Task: estimate the LAK on r²SCAN geometries result for 4H-SiC:Be (P63mc, [Be] = 3.0×10²¹ cm⁻³, 6.25% of Si sites) (periodic array of neutral dopants, site beside 4 C (hexagonal), at the undoped r2SCAN lattice, site symmetry 3m, no spin-orbit coupling) (remark: not checked against measurements; another form is close in energy, and other methods may prefer it; its carriers are neither clearly free nor bound).
Answer: host-core-aligned shift of the conduction band minimum (CBM) with doping 0.261 eV, spectral weight retained by the conduction band edge 98 %, Be share of the CB edge 0.6 % and CBM spin splitting (minority − majority) 0.009 eV

Q: What does TASK on r²SCAN geometries give for Si:Mn (Fd-3m, 3.12 at.% substitutional, N_Mn = 1.5×10²¹ cm⁻³) (periodic array of neutral dopants, at the undoped r2SCAN lattice, no spin-orbit coupling) (remark: not checked against measurements; its carriers are neither clearly free nor bound)?
A: The host-core-aligned shift of the conduction band minimum (CBM) with doping is 0.130 eV, the spectral weight retained by the conduction band edge is 83 %, the Mn share of the CB edge is 14 % and the CBM spin splitting (minority − majority) is -0.194 eV.

Q: What does HSE06 on r²SCAN+rVV10 geometries give for 2H-phase MoS2 (P63/mmc) with 4.17% Zr-for-Mo substitution (dopant concentration 7.7×10²⁰ cm⁻³) (bulk layered crystal, periodic array of neutral dopants, at the undoped r2SCAN+rVV10 lattice, no spin-orbit coupling) (remark: not checked against measurements)?
A: The host-core-aligned shift of the conduction band minimum (CBM) with doping is 0.043 eV, the spectral weight retained by the conduction band edge is 95 % and the Zr share of the CB edge is 0.3 %.

Task: estimate the HSE06 on r²SCAN geometries result for InGaZnO4 (space group R3m) doped with 3.1×10²¹ cm⁻³ Ti on 25% of the Zn sites (crystal with Ga and Zn in separate layers, periodic array of neutral dopants, at the undoped r2SCAN lattice, site symmetry m, no spin-orbit coupling) (remark: not checked against measurements; another form is close in energy, and other methods may prefer it).
Answer: host-core-aligned shift of the conduction band minimum (CBM) with doping -0.255 eV, spectral weight retained by the conduction band edge 97 % and Ti share of the CB edge 1.1 %

Q: What does TASK on r²SCAN geometries give for Te-substituted AlN (P63mc, N-site dopant fraction 2.78%, dopant concentration 1.3×10²¹ cm⁻³) (periodic array of neutral dopants, at the undoped r2SCAN lattice, site symmetry m, no spin-orbit coupling) (remark: not checked against measurements)?
A: The host-core-aligned shift of the conduction band minimum (CBM) with doping is -0.098 eV, the spectral weight retained by the conduction band edge is 66 %, the Te share of the CB edge is 0.8 % and the CBM spin splitting (minority − majority) is -0.103 eV.

Task: estimate the TASK on r²SCAN geometries result for cubic BN (F-43m) with Ge on 6.25% of the N sites (5.3×10²¹ cm⁻³) (periodic array of neutral dopants, at the undoped r2SCAN lattice, site symmetry -43m, no spin-orbit coupling) (remark: not checked against measurements; another form is close in energy, and other methods may prefer it; its carriers are neither clearly free nor bound).
Answer: host-core-aligned shift of the conduction band minimum (CBM) with doping 0.085 eV, spectral weight retained by the conduction band edge 93 %, Ge share of the CB edge 7.9 % and CBM spin splitting (minority − majority) 0.069 eV